Computed values

Q: What does DFT-r2SCAN give for ZnTe:Cu (F-43m, N_Cu = 5.6×10²⁰ cm⁻³, 3.12% of Zn sites) (periodic array of neutral dopants, at the undoped r2SCAN+rVV10 lattice, site symmetry -43m) (remark: not checked against measurements)?
A: The mean nearest-neighbor distance of Cu is 2.564 Å, the displacement of Cu from the lattice site is 0.00 Å and the mean nearest-neighbor distance of the replaced atom in the undoped host is 2.633 Å.

Q: What does HISS give for interstitial O near the interface of GeO2 on Ge(001) (0.6 Å into the amorphous GeO2 from interface 1, bonded to 2 Ge at charge 0, bonded to 2 Ge at charge -2, Fermi level at the VBM of Ge, against O2 molecules) (remark: one site in one model; the defect moves or rebonds away from this site; not checked against measurements)?
A: The formation energy (charge 0) is -2.56 eV.

Q: What does rev-vdW-DF2//r2SCAN+rVV10 give for the reaction Ga-O-H* + SiMe3(NMe2) → Ga-O-SiMe3* + HNMe2 (next cycle's ligand exchange; following O-H* + GaMe3 → O-GaMe2* + CH4 and then O-GaMe2* + H2O → O-GaMe(OH)* + CH4 and then O-GaMe(OH)* + H2O → O-Ga(OH)2* + CH4; the grafted Ga is bonded to one O and one OH of the surface) on (101) face of α-cristobalite (SiO₂) bearing 4.9 single silanols (≡Si–OH) per square nanometre (1.63 nm² cell) (remark: not checked against measurements; the starting surface has a lower form)?
A: The reaction energy (from the separated reactants to the separated products) is -0.64 eV, the reaction energy (from the separated reactants to the separated products, at the best site found) is -0.83 eV, the reaction energy (from the separated reactants to the adsorbed products, before desorption) is -1.01 eV and the desorption energy of the gaseous product is 0.37 eV.

Task: estimate the ωB97M-V/SMD//B3LYP-D4 result for the aqueous cleavage of the Si-N bond of Si(OSi(OH)3)(OH)2-NHSiH3 (a cluster model of nitride with silica on it) by two HF (3 further explicit waters, etchant at 1 mol/L, its parts already together, associative path) (remark: this method missed its lab check; the change with temperature is unreliable; ωB97M-V's Si-N barriers are far below those from measured etch rates).
Answer: Gibbs energy barrier at 80 °C (largest rise from the reactants or any minimum reached first) 41.7 kJ/mol and log10 of the Eyring rate per bond in s⁻¹ (80 °C, 1 mol/L of preassociated etchant) 6.7

Q: What does RPBE//r2SCAN+rVV10 give for the reaction HF(g) → HF(surface, split or whole) on fluorine-covered rutile GeO₂(110) carrying 5.6 terminally bound and 5.6 bridge-bonded F per nm², onto which 1.9 HF per nm² have been adsorbed (1.07 nm² cell) (remark: not checked against measurements; sensitive to the slab's thickness)?
A: The mean reaction energy (from zero up to this coverage) is -0.06 eV and the mean reaction energy (from 0.9 per nm² up to this coverage) is -0.11 eV.

Task: estimate the r2SCAN on r2SCAN+rVV10 geometries result for a W atom (in F6W; bonded to 6 F, and to O of the surface) of reacted WF6 (split into F5W (on O and Zn) and F (on Zn)) on fluorinated wurtzite ZnO(101̄0) with 11.9 F per nm² (coverage 0.75 per nm²) (remark: the surface is metastable, as it has a lower form; other products may be lower).
Answer: Bader charge of W (ground state) 3.28 e

Task: estimate the DD-r2SCAN result for a P-for-C substitution paired with a Mg-for-Si substitution in 4H-silicon carbide (on the quasi-cubic site of C and the quasi-cubic site of Si, net spin 1 μB at charge 0 and 0 μB at charge -1) (remark: such values missed their lab check).
Answer: vertical emission energy if radiative (electron capture at charge 0) 2.04 eV, vertical photoionization energy (electron release from charge -1) 2.86 eV, vertical emission energy if radiative (hole capture at charge -1) 0.64 eV and vertical photoionization energy (hole release from charge 0) 1.47 eV

Q: What does LAK on r2SCAN geometries give for an In atom (bonded to 5 O; 3.98 Å from the defect) at an O vacancy with one H 3.7 Å away (charge -1; as H on metal; the missing O was bonded to 1 In and 2 Ga; the metals nearest to the vacant site are In at 1.5 Å, In at 2.0 Å, In at 2.4 Å, In at 3.3 Å and Ga at 3.3 Å) in amorphous In-Ga oxide (In:Ga = 1:1) (remark: such values missed their lab check, which had only other elements; a learned potential made the glass; it may ionize in a larger cell; metals trap two of the electrons, and in HSE06 such forms are almost never as stable as charge +1)?
A: The quadrupole coupling C_Q of ¹¹⁵In is -202 MHz.

Task: estimate the optB88-vdW//rev-vdW-DF2 result for adsorbed NH₃ on θ-CuAl₂(101) with mixed Al/Cu termination (remark: the same calculation in rev-vdW-DF2 missed its lab check on binding energies).
Answer: harmonic free energy of adsorption at 10 Pa (200 °C) 0.30 eV, harmonic free energy of adsorption at 10 Pa (300 °C) 0.52 eV and harmonic free energy of adsorption at 10 Pa (400 °C) 0.74 eV

Q: What does harmonic transition-state theory on optB88-vdW//rev-vdW-DF2 give for the reaction CH3CH2I* → CH2CH2I* + H* on Ir(111) precovered with 1.9 hfac per nm² (1.61 nm² cell, hfac: hexafluoroacetylacetonate) (remark: the same calculation in rev-vdW-DF2 missed its lab check on clean surfaces' barriers; any barrier to entering the layer is left out)?
A: The log10 of the reaction probability per collision from the gas (300 °C, if the layer doesn't block it) is -0.2.

Task: estimate the r2SCAN-D4 on a saddle from the learned potential OrbMol-v2 result for the gas-phase silylation TaCp(CO)4 + SiH4 → Ta(SiH3)(CO)4 + CpH (remark: not checked against measurements; DFT didn't confirm this saddle).
Answer: transition-state electronic energy relative to the separated reactants (singlet path) 340.8 kJ/mol

Task: estimate the rev-vdW-DF2 result for CH₂ on Al-terminated Al₃Ti(110) with a preadsorbed CH₃ density of 8.6 × 10¹⁴ cm⁻² (1.4 nm² cell) (remark: the surface itself rearranges; the layer rearranges into a lower form than its reference; an adsorbed state may be short-lived; the layer has a lower arrangement that the search missed; the layer is metastable).
Answer: net Bader charge on the adsorbate -1.38 e, work function change on adsorption -0.16 eV and highest harmonic wavenumber of the adsorbate 2985 cm-1

Q: What does RPBE give for an ordered alloy with Si substituting for 1 of 8 N atoms in aluminum nitride (P6₃mc) (wurtzite structure, neutral Al8N7Si cell of symmetry P3m1) (remark: may be of another magnetic state)?
A: The mean lattice constant a (of the host's cell) is 3.245 Å and the mean lattice constant c (of the host's cell) is 5.273 Å.

Q: What does binary-encounter-Bethe (BEB) theory on Hartree-Fock orbitals with an ωB97M-V threshold give for gaseous Pt(CO)2(NMe3) (name: dicarbonyl(trimethylamine)platinum) (remark: not checked against measurements)?
A: The total electron-impact ionization cross section at 8 eV is 0.000990 Å², the total electron-impact ionization cross section at 10 eV is 0.433 Å², the total electron-impact ionization cross section at 12 eV is 1.34 Å², the total electron-impact ionization cross section at 15 eV is 2.96 Å², the total electron-impact ionization cross section at 20 eV is 6.85 Å² and the total electron-impact ionization cross section at 30 eV is 13.6 Å².

Task: estimate the r2SCAN on HSE06 geometries result for a Mn-for-Zr substitution in monoclinic zirconium dioxide (charge -1, spin 2, about C1 symmetry, nucleus: Mn with 6 O at 1.89 to 2.28 Å, part of the defect and with the most spin) (remark: not checked against measurements).
Answer: quadrupole coupling eQVzz/h of ⁵⁵Mn -39.6 MHz

Task: estimate the harmonic transition-state theory on r2SCAN+rVV10//rev-vdW-DF2 result for H₂O* + O* → 2 OH* over the (111) face of Rh at an initial O coverage of 11.9 nm⁻² (1.01 nm² cell) (remark: the same calculation in rev-vdW-DF2 missed its lab check on clean surfaces' barriers; the layer rearranges into a higher form than its reference, and a lower one may exist; the slab's lower magnetic state isn't used).
Answer: log10 of the forward rate constant in s⁻¹ (200 °C, per site at unit coverages) 3.6, log10 of the forward rate constant in s⁻¹ (300 °C, per site at unit coverages) 5.2, log10 of the forward rate constant in s⁻¹ (400 °C, per site at unit coverages) 6.3 and log10 of the backward rate constant in s⁻¹ (300 °C, per site at unit coverages) 13.1

Q: What does r2SCAN on r2SCAN+rVV10 geometries give for the reaction Si-O + HBr → Si-Br + H-O of one molecule with one Si-O bond in SiOₓ glass (x = 1.75, simulated as Si₄₀O₇₀) (mean over 3 typical bonds) (remark: barely checked against measurements; the glass is a bond-switching model; probably about 0.2 eV too low, to judge by coupled cluster on molecules; at some sites the attacked bond doesn't fully break; at some sites a higher saddle may lie on the way)?
A: The transition-state energy (relative to the free gas and the empty glass) is 1.91 eV and the activation barrier (from the molecule's lowest state beside the bond) is 1.41 eV.

Task: estimate the ωB97X-D3(BJ) result for the transition state of the gas-phase ligand exchange Mo(CH2CHCH2)Cp(CO)2 + AlH(CH3)2 → MoHCp(CO)2 + Al(CH2CHCH2)(CH3)2 (singlet path, step 1 of 2).
Answer: magnitude of the imaginary frequency 346 cm-1, Mo-Al distance (additional bond between the two reactants) 3.14 Å, Mo-Al Mayer bond order (additional bond between the two reactants) 0.17 and total Hirshfeld charge on the first reactant's atoms 0.29 e

Task: estimate the RPBE on rescaled r2SCAN geometries result for the V_Si–Ar complex in titanium disilicide (Cmcm) (the lowest of the inequivalent Si sites, Ar next to 4 Ti and 8 Si, including the vacancy's formation, Ar taken from Ar gas, removed Si referred to the pure element) (remark: not checked against measurements).
Answer: solution energy (without zero-point energy) 7.01 eV and solution energy (with zero-point energy from r2SCAN) 7.05 eV

Q: What does DFT-PBEsol give for Bi at the bcc-Mo Σ17 (530)[001] symmetric tilt grain boundary (one solute atom per 0.87 nm²) (remark: only its sign in r2SCAN was checked against measurements)?
A: The Rice-Wang change in the work of separation per solute atom (negative if embrittling) (solute left where the cleavage finds it) is -2.16 eV.

Q: What does r2SCAN ΔSCF give for a Si-for-In substitution paired with a C-for-P substitution in ZB indium(III) phosphide (charge 0, atom: Si with 1 C at 1.87 Å and 3 P at 2.35 Å, part of the defect) (remark: such values missed their lab check; one k-point can split like atoms by about 0.3 eV; the frozen core may make Si's shifts 10 to 20% too large)?
A: The core-level Si 2p binding-energy shift (relative to Si on In's site at charge +1) is -0.42 eV, the initial-state part of the Si 2p shift (relative to Si on In's site at charge +1) is -0.48 eV and the final-state (screening) part of the Si 2p shift (relative to Si on In's site at charge +1) is 0.06 eV.

Task: estimate the DFT-r2SCAN result for an In atom (bonded to 6 O; 3.98 Å from the defect) at an O vacancy with one H 3.4 Å away (charge -1; as H on metal; the missing O was bonded to 3 In and 1 Ga; the metals nearest to the vacant site are Ga at 1.5 Å, Zn at 1.9 Å, Ga at 2.2 Å, Zn at 3.2 Å and Ga at 3.3 Å) in amorphous InGaZnO₄ (a-InGaZnO₄) (remark: such values missed their lab check, which had only other elements; a learned potential made the glass; metals trap two of the electrons, and in HSE06 such forms are almost never as stable as charge +1; the sign means little, as η is near 1).
Answer: quadrupole coupling C_Q of ¹¹⁵In 144 MHz and field-gradient asymmetry η 0.94

Task: estimate the DFT-r2SCAN result for an O atom (bonded to 1 In, 1 Ga and 1 Zn; 3.31 Å from the defect) at interstitial H (charge -1; as a hydroxyl; nearest metals Ga at 2.3 Å, Ga at 2.4 Å, In at 2.5 Å, Ga at 2.6 Å and In at 2.9 Å) in amorphous In-Ga-Zn oxide (In:Ga:Zn = 1:2:1) (remark: such values missed their lab check; a learned potential made the glass; metals trap two of the electrons, and in HSE06 such forms are almost never as stable as charge +1; includes a lasting rearrangement of the glass).
Answer: quadrupole coupling C_Q of ¹⁷O 4.91 MHz and field-gradient asymmetry η 0.24

Task: estimate the PBEsol on r2SCAN geometries result for interstitial W in niobium diboride (P6/mmm) (remark: not checked against measurements; it pushes an atom of B off its site).
Answer: solution energy (against bulk W) 10.65 eV